Calculated properties

DFT-HSE06 run on Na3N (Pm-3m), O substituting for N, 1 in 8 finished: density of electronic states g(E) within roughly 0.4 eV on either side of the Fermi level = 0.077 states/eV per atom
DFT-r2SCAN run on tetragonal CoRu₅Ta₂ (P4/mmm) finished: density of electronic states g(E) within roughly 0.4 eV on either side of the Fermi level = 1.089 states/eV per atom
rev-vdW-DF2 run on Hf2TaS5Te (P3m1), Cl substituting for S (site 4 of 5), 1 in 20 finished: density of electronic states g(E) within roughly 0.4 eV on either side of the Fermi level = 0.401 states/eV per atom
DFT-r2SCAN run on orthorhombic Nb₁₂PtSn₃ (Pmmm), neutral vacant niobium site (site 1 of 5), 32-atom simulation cell finished: density of electronic states g(E) within roughly 0.4 eV on either side of the Fermi level = 0.898 states/eV per atom